Simulation summary

zinc-blende GaAs, Fe in an interstitial position, charge state 0, 2 unpaired spins by DFT (PBEsol) → iron–gallium distance for the 4 closest gallium neighbors 2.51 Å, harmonic iron–gallium stretch constant for the 4 closest gallium atoms 2.6 eV/Å², iron–arsenic distance for the 6 closest arsenic neighbors 2.85 Å, harmonic iron–arsenic stretch constant for the 6 closest arsenic atoms 0.6 eV/Å²